{"formula": "Ge2As2Se5", "sg": "P-3m1", "xc": "r2SCAN+rVV10", "density [g/cm3]": 5.65, "energy above the convex hull of competing phases [meV atom⁻¹]": 98, "E_coh [eV atom⁻¹]": 3.21}
{"formula": "Ca1 Mg1 P2 Sr1", "sg": "Cmc21, orthorhombic", "xc": "HSE06 hybrid DFT", "calculated band-gap energy [eV]": 1.8}
{"formula": "B-diniobium pentoxide", "sg": "C2/c, monoclinic", "case": "ion: O, by: vacancy, directions: 3", "xc": "r2SCAN (on a learned potential's structures, which DFT didn't relax again where its forces were small, with any size correction from that potential's own relaxations)", "3D O vacancy migration barrier [eV]": 1.57}
{"formula": "Al3 C9 Ti7", "sg": "P63/mmc, hexagonal", "case": "spin-restricted", "xc": "r2SCAN meta-GGA", "mean atomic volume [Å^3/atom]": 10}